With r2SCAN ΔSCF, we obtain for the (In_{Ga}–Li_{Ga}) defect complex in β-gallium oxide in C2/m, monoclinic (charge -2, on the Ga site with 6 O at 1.94 to 2.07 Å, atom: Li with 6 O at 1.97 to 2.29 Å, part of the defect) (remark: such values missed their lab check, which had only other elements) a Li 1s BE shift referenced to the lithium-on-gallium defect with charge -2 of 0.02 eV, an initial-state component of the Li 1s XPS chemical shift, referenced to lithium substituting for gallium in the -2 charge state of 0.02 eV and a final-state contribution to the Li 1s core-level shift relative to Li on the Ga site in charge state -2 of 0.00 eV.
Calculations on the (In_{Zn}–Li_{Zn}) defect complex in ZnO (zinc oxide) (charge 0, atom: Li with 4 O at 1.94 to 2.00 Å, part of the defect) with PBEsol ΔSCF on r2SCAN geometries (remark: such values missed their lab check, which had only other elements) yield a Li 1s BE shift referenced to the lithium-on-zinc defect with charge -1 of 0.45 eV.